CsCl-type RuSi [Pm-3m] / LAK (remark: not checked against measurements) / areal ballistic conductance for transport normal to the (001) plane: 0.433 ×10¹⁵ S/m² / areal ballistic conductance for transport normal to the (110) plane: 0.431 ×10¹⁵ S/m² / areal ballistic conductance for transport normal to the (111) plane: 0.436 ×10¹⁵ S/m² / orientation-averaged ballistic conductance per unit area: 0.433 ×10¹⁵ S/m²
cubic NiAl [No. 221], freestanding 1.29 nm (100) film, 9 atomic layers, both faces Al-terminated, 300 K, current along [010] / RPBE on rescaled r2SCAN geometries (remark: not checked against measurements) / ballistic conductance per unit width G/W: 16.2 G₀/nm / conductance per unit cross-section in the ballistic limit: 0.956 ×10¹⁵ S/m² / ratio of ballistic conductance per cross-sectional area to that of the bulk: 0.990 / conductivity relative to bulk at the same constant relaxation time: 0.947
initially clean Pt(111) after adsorption of 3.7 I atoms per nm², 0.80 nm² cell / r2SCAN+rVV10 (remark: from a provisional projection; r2SCAN+rVV10's magnetism here may be an artefact) / baseline mean ICOHP per surviving Pt–Pt back bond, prior to modification, surface Pt that goes on to bond 1 added I: -1.08 eV / average back-bond ICOHP to Pt after surface modification (unbroken bonds, surface Pt with 1 added I): -1.04 eV
gas-phase dissociative ionization e⁻ + ZnCl2(NHMe2) → ZnCl2 + HNMe2⁺ + 2 e⁻ / B2GP-PLYP-D3(BJ)//ωB97X-D3(BJ) (remark: not checked against measurements) / thermochemical threshold Eth(0 K): 9.28 eV
gas-phase dissociative electron attachment e⁻ + FeCp(OH) → FeCp + OH⁻ / B2GP-PLYP-D3(BJ)//ωB97X-D3(BJ) (remark: not checked against measurements; a ground state's spin is unsure) / thermochemical threshold Eth(0 K): 2.74 eV
the aqueous conversion of [La(HO2)(H2O)7]²⁺ (distorted capped square antiprismatic, singlet, ligand bound by 1 O and 1 OH, protonated at coordinated O) to [La(HO2)(H2O)5]²⁺ (capped trigonal prismatic, singlet, ligand bound by 1 O and 1 OH, protonated at coordinated O), balanced by liquid water; ligand, in any protonation state: peroxide / r2SCAN-D4/SMD//B3LYP-D4 with no outer waters (remark: not checked against measurements) / standard Gibbs free energy change at 25 °C: 10.8 kJ mol⁻¹
amorphous SiC:H with a hydrogen content of 42 at.% (simulation cell Si40C44H60), reaction Si-H + H2 → Si-H + H2 of one molecule with one Si-H bond, at one 1.49 Å bond picked for a low transition state, with the attacked Si bonded to 1 H and 3 C, and the leaving H to 1 Si / r2SCAN on r2SCAN+rVV10 geometries (remark: barely checked against measurements; the glass is a bond-switching model; other bonds change too; probably about 0.2 eV too low, to judge by coupled cluster on molecules) / ΔE‡ (relative to the separated gas molecule and glass): 2.37 eV / activation energy Ea from the lowest-energy pre-reaction state at the bond: 2.30 eV
gas-phase dissociative electron attachment e⁻ + AlCl2(dmp) → AlCl(dmp)⁻ + Cl, dmp: 3-dimethylaminopropyl / r2SCAN-D4//ωB97X-D3(BJ) (remark: not checked against measurements) / thermochemical threshold Eth(0 K): 4.76 eV
CH3C(CH2)C(CH2)CH2_ads → CH3C(CH)C(CH2)CH2_ads + H_ads on aluminum-terminated RuAl(100) / rev-vdW-DF2 (remark: not checked against measurements) / reaction energy relative to isolated adsorbed species, without coadsorbate interactions: 0.57 eV
SiH3(NMe2) adsorbed on bare TiN(111), ending in Ti, coverage 1.08 per nm², reacted: split into SiC2H6N (on Ti) and 3 × H (on Ti), 2 Si-H and 1 C-H bonds opened / vdW-DF2 (remark: the same calculation in r2SCAN+rVV10 missed its lab check; other products may be lower) / reactive adsorption energy E_ads vs. gas-phase adsorbate (more negative = stronger binding): -5.28 eV
surface step NH3* + I* ⟶ NH2* + HI* on CoSi2(111) terminated by Si / optB88-vdW//rev-vdW-DF2 (remark: the same calculation in rev-vdW-DF2 missed its lab check) / energy barrier measured from the isolated adsorbed reactants: 1.41 eV
hydroxylated low-cristobalite SiO2(101) with 4.9 non-geminal silanols per nm², etch step (*CH2)2(*O)SiF + HCl(g) → (*CH2)(*O)SiClF + *CH3 (HCl breaking the Si-C back bond; CH2 in place of two of the site's O neighbours), 1.63 nm² cell / ωB97M-V//r2SCAN+rVV10 (remark: r2SCAN+rVV10 missed its lab check on barriers) / intrinsic barrier from the adsorbed state: 2.12 eV / transition-state energy vs. reactants at infinite separation: 1.66 eV / reverse activation energy: 1.68 eV
θ-Al2O3, complex formed by interstitial hydrogen and interstitial hydrogen, charge 0, Cs symmetry, local vibrational mode: the 3rd highest of 5, a rattling of H2 mixed with its rotation, which is far from harmonic / RPBE at r2SCAN's lattice / harmonic vibrational frequency: 1106 cm^-1
gas-phase reaction PH2(CF3) → PH2 + CF3 / a collision-limit estimate on ωB97M(2)//PBE0-D3(BJ) (remark: not checked against measurements) / log₁₀ of the upper-bound high-pressure-limit rate coefficient in s⁻¹ at 200 °C: -15.4 / log₁₀ of the upper-bound high-pressure-limit rate coefficient in s⁻¹ at 300 °C: -9.6 / log₁₀ of the upper-bound high-pressure-limit rate coefficient in s⁻¹ at 400 °C: -5.5
gas-phase dissociative electron attachment e⁻ + MoCl5(NHtBu) → MoCl4(NHtBu) + Cl⁻ / B2GP-PLYP-D3(BJ)//ωB97X-D3(BJ) (remark: not checked against measurements; the neutral has a lower form) / thermochemical threshold Eth(0 K): -1.90 eV
monoclinic Ga2O3, substitutional copper impurity at the gallium site, on the Ga site with 6 O neighbours at a mean 2.00 Å, net spin 2 μB at charge 0 and 1 μB at charge -1 / r2SCAN (remark: the host also self-traps holes; such values missed their lab check) / luminescence band width at 0 K for capture of a hole by the defect with charge -1: 0.48 eV
AlN with dual cation substitution by Mg (8.33%) and Ti (8.33%) in the layered-hexagonal (h-BN-type) phase, layers held planar, clamped to the wurtzite phase's (0001) plane at -3% biaxial strain, one quasi-random Al40Mg4Ti4N48 cell / HSE06 on r2SCAN+rVV10 geometries (remark: this method missed its lab check) / computed Eg (counting any defect levels): 2.39 eV
a-InGaZnO4 (low density, 4.75 g/cc), Ga atom (neighbours O at 1.81, 1.85 and 1.87 Å; H at 1.60 Å; nearest metal Zn at 2.84 Å; 1.6 Å from the defect) at an O vacancy holding one H (charge -1; as H on metal; the missing O was bonded to 2 In and 1 Ga; nearest metals Ga at 1.8 Å, In at 2.2 Å, Zn at 2.7 Å, Ga at 3.0 Å and In at 3.2 Å) / r2SCAN (remark: not checked against measurements; a learned potential made the glass; it may ionize in a larger cell; metals trap two of the electrons, and in HSE06 such forms are almost never as stable as charge +1; without the cell's charged background, about 0.2 eV higher per unit of positive charge; with the core hole its sign may differ) / initial-state chemical shift of the Ga 1s binding energy from its mean in the defect-free film: 0.21 eV / initial-state Ga 1s core-level binding energy shift relative to the same atom in the defect-free structure: 0.24 eV
M-phase (P21/c) ZrO2 (010) film with 6 layers of metal ions and vacuum on both sides, with 1 NH3 taken up on each face per 27 Å² cell / r2SCAN+rVV10 (remark: the same calculation in HSE06 missed its lab check; sensitive to the arrangement of H; the k-mesh can miss a band edge) / ionisation energy I from bulk Ev (mean of top and bottom faces): 6.67 eV
the gas-phase ion-pair formation e⁻ + MoO2(OH) → MoO(OH)⁺ + O⁻ + e⁻ / B2GP-PLYP-D3(BJ)//ωB97X-D3(BJ) (remark: not checked against measurements) / thermochemical threshold Eth(0 K): 13.00 eV
the intermediate in the aqueous cleavage of the Si-H bond of SiH2(GeH3)-H (a cluster model of SiGe) by HF2⁻, 3 further explicit waters, etchant at 1 mol/L, associative path; at this point: adduct / ωB97M-V/SMD//B3LYP-D4 / WBI(Si–H_leaving): 0.92 / IAO-derived charge of the silicon center: 0.67 e / IAO charge q(H) of the leaving atom: -0.18 e / Wiberg bond order (WBO) of the new silicon–fluorine bond: 0.27
4H-SiC [P63mc], B on C's site next to interstitial H, in its lowest form at each charge / HSE06 (remark: the pair may not be bound; its two charges lie on unlike sites or axes; not checked against measurements) / ε(0/-2) − E_VBM at ΔV/V = -1.5% (hydrostatic): 2.887 eV / ε(0/-2) − E_VBM at ΔV/V = +1.5% (hydrostatic): 2.841 eV / ε(0/-2) − E_VBM at -2% biaxial (001) strain: 2.807 eV / ε(0/-2) − E_VBM at +2% biaxial (001) strain: 2.731 eV / thermodynamic transition level (0/-2) relative to the valence band maximum, uniaxial stress along [100] giving -1% strain, energetically preferred orientation: 2.800 eV / thermodynamic transition level (0/-2) relative to the valence band maximum, uniaxial stress along [100] giving +1% strain, energetically preferred orientation: 2.828 eV
amorphous In-Ga-Zn oxide (In:Ga:Zn = 2:1:1), O atom (bonded to 2 In, 1 Ga and 1 Zn at 1.90 to 2.40 Å), defect-free, quenched sample 7 / LAK on r2SCAN geometries (remark: such values missed their lab check; a learned potential made the glass) / C_Q (e²qQ/h) of ¹⁷O: 2.74 MHz
surface Hf vacancy on Hf/Si-terminated Hf2Si(101) (CuAl2 structure), ideal cut, lowest-energy termination / r2SCAN (remark: not checked against measurements; may include the magnetism of the slab's underside; uses lower magnetic states in which it wasn't relaxed; this ideal face wouldn't be stable in equilibrium; the path runs obliquely to this direction) / Vineyard pre-exponential factor of the jump rate across [-1-11]: 35 THz / abs(ν‡), imaginary mode at the transition state, across [-1-11]: 1.4 THz